Computed values

monoclinic hafnium oxide, F$_{O}$–Lu$_{Hf}$ pair, q = +1, S = 1/2, 3-fold coordinated O site with a mean Hf–O distance of 2.08 Å, approximate C1 symmetry; PBEsol on HSE06 geometries; net spin on all the F atoms 0.00 electrons; net spin on all the Hf atoms -0.04 electrons; net spin on all the Lu atoms 0.01 electrons; net spin on all the O atoms 1.03 electrons
ordered Hf$_{0.5}$Zr$_{0.5}$O$_2$ (Pc, #7), F$_{O}$–Sr$_{Hf}$ pair, spin-1/2 center of approximate C1 symmetry in the 0 charge state, on the O site bonded to 2 Hf and 1 Zr (mean bond length 2.11 Å), polar o-phase, Hf and Zr ordered on alternate (001) planes; DD-PBE0 on HSE06 geometries (remark: this charge is never the stable one; the defect's images may have set the spin's place); net spin on all the F atoms 0.00 electrons; net spin on all the Hf atoms -0.03 electrons; net spin on all the O atoms 1.03 electrons; net spin on all the Sr atoms 0.01 electrons; net spin on all the Zr atoms -0.01 electrons
gallium nitride (GaN), Sn$_{Ga}$–F$_{i}$ pair, q = +1, S = 1/2, approximately C1 symmetry; HSE06; net spin on all the F atoms 0.06 electrons; net spin on all the Ga atoms -0.01 electrons; net spin on all the N atoms 0.95 electrons; net spin on all the Sn atoms 0.00 electrons
bixbyite In2O3 (Ia-3), Zr on In's site next to interstitial F, charge +1, spin 1/2, on the In site with 6 O at a mean 2.19 Å, about C1 symmetry; HSE06 (remark: a lower, rearranged state exists); net spin on all the F atoms 0.07 electrons; net spin on all the In atoms -0.01 electrons; net spin on all the O atoms 0.96 electrons; net spin on all the Zr atoms -0.01 electrons
sinoite (disilicon dinitride oxide), F$_{O}$–N$_{O}$ pair, net charge +1, electron spin 1/2, roughly Cs local symmetry; PBEsol on HSE06 geometries; net spin on all the F atoms 0.00 electrons; net spin on all the N atoms 0.96 electrons; net spin on all the O atoms 0.03 electrons; net spin on all the Si atoms 0.02 electrons